Computed values

r²SCAN predicts that Ta3In(001) in P4/nmm has a surface energy γ of 0.34 J m⁻².